DFT results

| formula | space group | system | method | remark | result | experiment |
|---|---|---|---|---|---|---|
| Y2Zr2O7 (yttrium zirconium oxide) | No. 1 | - | HSE06 | - | calculated Eg (direct) 5.51 eV; calculated band gap in the presence of spin-orbit coupling 5.47 eV | - |
| NiSe (nickel selenide) | No. 129 | - | r2SCAN+rVV10 | - | formation energy per atom -0.26 eV atom⁻¹ | NiSe (phase not stated): formation enthalpy = -0.38811 eV/atom |
| ScAlNb2Te6 (scandium aluminum niobium telluride) | No. 156 | - | r2SCAN+rVV10 | - | calculated VBM–CBM gap 0.00 eV | - |
| Sr3YRuO6 (strontium yttrium ruthenium oxide) | No. 167 | - | HSE06 | - | calculated VBM–CBM gap 1.90 eV | - |
| ZrTaCo2 intermetallic | No. 11 | (2 1 0) surface, no spin | PBEsol | - | workfunction 4.31 eV | - |
| Ag2OF | No. 63 | - | r2SCAN | - | mass density 7.26 g cm⁻³; E_hull (compound itself excluded from the hull) 14 meV per atom; atomization energy per atom 3.01 eV atom⁻¹ | - |
| Cs7Co7O16 (cesium cobalt oxide) | No. 215 | - | derived from the RPA on the spins' coupling (on r2SCAN+U's orbitals) | - | abs(ΔE_RPA) between FM and the lowest-lying non-FM ordering 344 meV per magnetic atom | - |
| V5Si4O13F2 | No. 1 | - | r2SCAN+rVV10 | the magnetic order is undecided | net magnetization 0.12 μ_B/atom | - |
| MnFe2Pt intermetallic | No. 123 | - | r2SCAN | - | net magnetization 2.56 μ_B/atom | - |
| Bi2NiTcO6 (bismuth nickel technetium oxide) | No. 146 | - | r2SCAN+rVV10 | - | net magnetization 0.10 μ_B/atom | - |
| Cu4ZrO4 | P2/c | - | r2SCAN | - | formation energy per atom -1.47 eV atom⁻¹ | - |
| NaLaTaMoO6 | P21 | - | r2SCAN | - | net magnetization μ₀M with unconstrained spin directions 0.00 T; resultant moment per magnetic site with spin orientations relaxed 0.00 μB | - |
| CdHf2O5 (cadmium hafnium oxide) | No. 63 | (1 1 0) surface | r2SCAN | - | valence band maximum below the vacuum level 6.37 eV | - |
| TaNb4Ni4P4 (tantalum niobium nickel phosphide) | No. 87 | (1 1 0) surface, no spin | r2SCAN | - | workfunction 4.11 eV | - |
| Cu2AuSe2 (copper gold selenide) | No. 14 | - | r2SCAN+rVV10 | - | calculated VBM–CBM gap 0.00 eV | - |
| Mo2CrB2 (molybdenum chromium boride) | No. 127 | double counting: fixed, bands: r2scan, kelvin: 600 | r2SCAN+DMFT at 600 K with a fixed double counting, paramagnetic | - | PM-state E_gap (DMFT) 0.0 eV; mass renormalisation factor within DMFT 1.23; DMFT electronic specific heat coefficient per formula unit 8.6 mJ/(mol K²); largest screened local moment along one axis from paramagnetic DMFT 0.29 μB; largest instantaneous local magnetic moment along one axis from DMFT 1.87 μB | - |
| MnPoO3 | R-3 | - | r2SCAN+U | - | average volume per atom 14.8 Å³ per atom | - |
| PtS (platinum sulfide) | No. 167 | - | HSE06 | - | formation energy per atom -0.55 eV atom⁻¹ | PtS (cooperite, P42/mmc): formation enthalpy = -81.6 kJ/mol |
| CdBr2Cl3 | P-1 | (1-12) surface | r2SCAN+rVV10 | - | valence band maximum below the vacuum level 6.24 eV | - |
| Sc3Si5 (scandium silicide) | No. 63 | no spin | r2SCAN | - | mass density 3.34 g cm⁻³; atomization energy per atom 5.01 eV atom⁻¹; D(EF) 0.45 per eV per atom | - |
| Cu4Ti3O8 (copper titanium oxide) | No. 10 | - | r2SCAN | - | net magnetization 0.00 μ_B/atom | - |
| Sr2TeO5 | No. 14 | - | r2SCAN | - | calculated VBM–CBM gap 3.20 eV | - |
| NbMn2 intermetallic | No. 139 | no spin | r2SCAN+rVV10 | - | mass density 8.64 g cm⁻³; atomization energy per atom 4.29 eV atom⁻¹; D(EF) 0.867 per eV per atom | - |
| Gd16O23 (gadolinium oxide) | No. 1 | - | r2SCAN | the magnetic order is undecided | highest magnetic moment on any atom 6.88 μB; saturation magnetisation μ_0M_s 0.26 T; energy of the lowest non-ferromagnetic order relative to the ferromagnetic state -8.7 meV per magnetic atom | - |
| CaCr2S4 (calcium chromium sulfide) | No. 62 | (1 0 1) surface | r2SCAN | - | E_surf 0.93 J m-2 | - |
| Al3V2O8 | P21 | - | HSE06 | - | formation energy per atom -2.93 eV atom⁻¹ | - |
| tetragonal PdF2 | - | - | r2SCAN | - | mass density 5.69 g cm⁻³; E_hull (compound itself excluded from the hull) -92 meV per atom; atomization energy per atom 3.36 eV atom⁻¹ | density = 5.8 g/cm³ (tetragonal); PdF2 (phase not stated): cohesive energy = 3.46 eV per atom (heats of formation) |
| V2O5 (vanadium oxide) | No. 12 | - | r2SCAN+rVV10 | - | E_hull (compound itself excluded from the hull) 151 meV per atom | - |
| B2 HfN | - | (3 1 0) surface | r2SCAN | perhaps lowered by a distortion | E_surf 0.06 J m-2 | - |
| BiSbCl8 | P21/c | - | rev-vdW-DF2 | - | net magnetization 0.00 μ_B/atom | - |
| NaC2O2 | No. 14 | - | HSE06 | - | calculated VBM–CBM gap 4.06 eV | - |
| K4Ag3SnF14 | R-3m | - | HSE06 | - | calculated VBM–CBM gap 2.25 eV | - |